DFT results

| Compound | Symmetry | System | experiment | Method | Remark | Formation energy [eV per atom] |
|---|---|---|---|---|---|---|
| V2CrCSb | Cmcm | - | - | DFT-PBE | - | -0.19 |
| ordered In0.75Al0.25Sb | Cm | Cm order with 33% unlike pairs | - | PET-OMAD-S (machine-learned potential) | - | -0.08 |
| GeHf2N4 | Pm | - | - | DFT-PBEsol | doubtful: it includes the strain energy of another functional's geometry | -1.05 |
| B2NP | P-6m2 | - | - | DFT (LDA) | - | 0.02 |
| TiSnTaS6 | P3m1 | - | - | r²SCAN+D3(BJ) | - | -1.10 |
| CaTiO2Cl2 | Pmm2 | - | - | MS2 | doubtful: it includes the strain energy of another functional's geometry | -2.58 |
| TiSSe | - | sheet | - | DFT-PBEsol | - | -1.23 |
| TaWMoAs3 | P-6m2 | - | - | DFT-PBEsol | - | -0.27 |
| Sc2In2Al3N7 | Cm | - | - | PW91 | doubtful: it includes the strain energy of another functional's geometry | -1.09 |
| Ta2NbC2Si | I4mm | - | - | DFT-PBEsol | - | -0.36 |
| FeSi-type ruthenium monosilicide | - | - | RuSi (phase not stated): formation enthalpy = -67 kJ/mol (298 K) | MACE-MPA-0 (machine-learned potential) | - | -0.65 |
| CoGe3 | P42/mnm | - | - | WC | doubtful: it includes the strain energy of another functional's geometry | 0.12 |
| In4BSb5 | R3m | - | - | vdW-DF | - | 0.12 |
| LaYLu2O6 | Pm | - | - | SevenNet-l3i5 (machine-learned potential) | - | -3.51 |
| MgZnHfSiO6 | R3 | - | - | MACE-MPA-0 (machine-learned potential) | - | -2.76 |
| MnFe2Ni3 | P4/mmm | - | - | DFT-PBE | - | -0.02 |